{"formula": "a-In–Ga–Zn–O with cation ratio In:Ga:Zn = 2:3:1", "case": "O atom (neighbours Ga at 1.86 Å (which has 3 O), Ga at 1.87 Å (4 O), In at 2.18 Å (5 O); 2.92 Å from the defect) at an O vacancy with one H 2.3 Å away (charge 0; as H on metal; the missing O was bonded to 2 Ga and 1 Zn; the metals nearest to the vacant site are Ga at 1.6 Å, Zn at 2.6 Å, Ga at 2.9 Å, Zn at 3.4 Å and Ga at 3.4 Å)", "xc": "LAK on r²SCAN geometries", "remark": "not checked against measurements; a learned potential made the glass; this form is never the stable one in HSE06", "¹⁷O isotropic hyperfine coupling constant [MHz]": -84.0, "smallest-magnitude ¹⁷O A-tensor principal component [MHz]": -73.0, "intermediate-magnitude principal value of the ¹⁷O hyperfine tensor [MHz]": -74.0, "oxygen-17 principal hyperfine parameter A of largest magnitude [MHz]": -106}
{"formula": "amorphous In-Ga-Zn oxide (In:Ga:Zn = 1:1:2)", "case": "O atom (neighbours Ga at 1.82 Å (which has 4 O), Zn at 1.93 Å (4 O), In at 2.17 Å (4 O); 3.04 Å from the defect) at an O vacancy holding one H (charge 0; as H on metal; the missing O was bonded to 1 In and 2 Zn; nearest metals Zn at 1.7 Å, Zn at 2.0 Å, In at 2.3 Å, Zn at 3.0 Å and Zn at 3.1 Å)", "xc": "DFT-r2SCAN", "remark": "not checked against measurements; a learned potential made the glass; this form is never the stable one in HSE06", "¹⁷O isotropic hyperfine coupling constant [MHz]": -95.0, "smallest-magnitude ¹⁷O A-tensor principal component [MHz]": -74.0, "intermediate-magnitude principal value of the ¹⁷O hyperfine tensor [MHz]": -75.0, "oxygen-17 principal hyperfine parameter A of largest magnitude [MHz]": -137}
{"formula": "a-InGaZnO4 (cooling rate 3 K/ps)", "case": "O atom (neighbours Zn at 1.85 Å (which has 3 O), In at 2.10 Å (4 O), Ga at 2.14 Å (5 O), In at 2.19 Å (6 O); 2.54 Å from the defect) at an O vacancy with one H 2.8 Å away (charge 0; as H on metal; the missing O was bonded to 1 Ga and 3 Zn; the metals nearest to the vacant site are Zn at 1.9 Å, In at 2.2 Å, Zn at 2.6 Å, Zn at 2.7 Å and Zn at 3.1 Å)", "xc": "DFT-r2SCAN", "remark": "not checked against measurements; a learned potential made the glass; it may ionize in a larger cell; this form is never the stable one in HSE06", "¹⁷O isotropic hyperfine coupling constant [MHz]": -48.4, "smallest-magnitude ¹⁷O A-tensor principal component [MHz]": -40.1, "intermediate-magnitude principal value of the ¹⁷O hyperfine tensor [MHz]": -40.5, "oxygen-17 principal hyperfine parameter A of largest magnitude [MHz]": -64.6}
{"formula": "a-GaZnO (Ga:Zn = 1:5)", "case": "O atom (neighbours Ga at 1.88 Å (which has 4 O), Ga at 1.93 Å (3 O), Zn at 2.07 Å (4 O), Zn at 2.09 Å (4 O); 3.27 Å from the defect) at an O vacancy holding one H (charge 0; as H on metal; the missing O was bonded to 1 Ga and 2 Zn; nearest metals Ga at 1.8 Å, Zn at 1.9 Å, Zn at 1.9 Å, Zn at 3.2 Å and Zn at 3.3 Å)", "xc": "HSE06 on r²SCAN geometries", "remark": "not checked against measurements; a learned potential made the glass; it may ionize in a larger cell; this form is never the stable one in HSE06", "¹⁷O isotropic hyperfine coupling constant [MHz]": -105, "smallest-magnitude ¹⁷O A-tensor principal component [MHz]": -94.0, "intermediate-magnitude principal value of the ¹⁷O hyperfine tensor [MHz]": -95.0, "oxygen-17 principal hyperfine parameter A of largest magnitude [MHz]": -125}
{"formula": "amorphous Ga-Zn oxide (Ga:Zn = 5:1)", "case": "O atom (neighbours Ga at 1.86 Å (which has 4 O), Ga at 1.90 Å (3 O), Ga at 1.92 Å (5 O); 3.07 Å from the defect) at an O vacancy holding one H (charge 0; as H on metal; the missing O was bonded to 3 Ga and 1 Zn; nearest metals Ga at 1.6 Å, Ga at 1.9 Å, Ga at 2.0 Å, Zn at 2.6 Å and Ga at 3.5 Å)", "xc": "LAK on r²SCAN geometries", "remark": "not checked against measurements; a learned potential made the glass; this form is never the stable one in HSE06", "¹⁷O isotropic hyperfine coupling constant [MHz]": -62.5, "smallest-magnitude ¹⁷O A-tensor principal component [MHz]": -48.2, "intermediate-magnitude principal value of the ¹⁷O hyperfine tensor [MHz]": -48.9, "oxygen-17 principal hyperfine parameter A of largest magnitude [MHz]": -90.3}
{"formula": "a-InGaO (In:Ga = 3:1)", "case": "O atom (neighbours In at 2.15 Å (which has 5 O), In at 2.20 Å (4 O), In at 2.22 Å (6 O), In at 2.40 Å (6 O); 3.27 Å from the defect) at an O vacancy holding one H (charge 0; as H on metal; the missing O was bonded to 2 In and 1 Ga; nearest metals In at 2.0 Å, Ga at 2.2 Å, Ga at 2.9 Å, In at 3.3 Å and In at 3.6 Å)", "xc": "LAK on r²SCAN geometries", "remark": "not checked against measurements; a learned potential made the glass; it may ionize in a larger cell; this form is never the stable one in HSE06", "¹⁷O isotropic hyperfine coupling constant [MHz]": -106, "smallest-magnitude ¹⁷O A-tensor principal component [MHz]": -96.0, "intermediate-magnitude principal value of the ¹⁷O hyperfine tensor [MHz]": -96.0, "oxygen-17 principal hyperfine parameter A of largest magnitude [MHz]": -124}